Computed values

compound; space group; case; functional; remark; result
rock-salt ZrN; Fm-3m; +2.25% strain along the [001] axis, no transverse cell relaxation; GGA-PBEsol; without LO-TO splitting; highest Γ-point phonon frequency 498 cm^-1
Mn5HgTe6; P3m1; -; GGA-PBE; -; volume per atom 33.1 Å3/atom
Sc2InGaO6; R3; +2.4% uniaxial strain along [11-20], other dimensions held; GGA-PBEsol; -; "average distance from each atom to its closest neighbor 2.031 Å; minimum first-shell distance around In 2.140 Å; maximum first-shell In–neighbour separation r_max 2.294 Å"
BaHfS2; R3m; -; GGA-PBE; doubtful: it includes the strain energy of another functional's geometry; E_f -1.18 eV atom⁻¹